Task: estimate the hybrid DFT (HSE06) result for rhombohedral HgGeF6 (R-3).
Answer: theoretical band gap 4.9 eV

Task: estimate the hybrid DFT (HSE06) result for tetragonal Cs4LiCl5 (P4/m).
Answer: theoretical band gap 6.3 eV

Task: estimate the hybrid DFT (HSE06) result for BeCO3 (Cc).
Answer: theoretical band gap 7.1 eV

Task: estimate the r2SCAN+rVV10 result for orthorhombic Ba2CuO3 (Immm).
Answer: theoretical band gap 0.9 eV

Task: estimate the hybrid DFT (HSE06) result for rhombohedral YPaO4 (R-3m).
Answer: theoretical band gap 5.0 eV

Task: estimate the hybrid DFT (HSE06) result for LuAgOTe (P4/nmm).
Answer: theoretical band gap 1.9 eV

Task: estimate the hybrid DFT (HSE06) result for tetragonal LiFeI4 (P-42c).
Answer: theoretical band gap 2.3 eV

Q: What does hybrid DFT (HSE06) give for monoclinic BaSiH3 (C2/m)?
A: The theoretical band gap is 1.3 eV.

Q: What does hybrid DFT (HSE06) give for PbCdOCl2 (C2/m)?
A: The theoretical band gap is 3.8 eV.

Q: What does hybrid DFT (HSE06) give for monoclinic HfTiN2Cl2 (P21/m)?
A: The theoretical band gap is 2.5 eV.

Q: What does hybrid DFT (HSE06) give for tetragonal LiMn2AsS (P4mm)?
A: The theoretical band gap is 1.4 eV.

Task: estimate the HSEsol result for orthorhombic Cd2GeSe4 (Pmn21).
Answer: theoretical band gap 2.2 eV

Task: estimate the HSEsol result for KMgAs (P63/mmc).
Answer: theoretical band gap 1.4 eV

Q: What does hybrid DFT (HSE06) give for orthorhombic BaAg2SnSe4 (I222)?
A: The theoretical band gap is 0.9 eV.
When it is measured, the band gap is 1.42 eV (orthorhombic).

Task: estimate the GW (G0W0@r2SCAN) result for tetragonal LaOF (P4/nmm) (start: r²SCAN).
Answer: theoretical band gap 7.5 eV

Q: What does hybrid DFT (HSE06) give for rhombohedral TaNSe (R-3m)?
A: The theoretical band gap is 0.6 eV.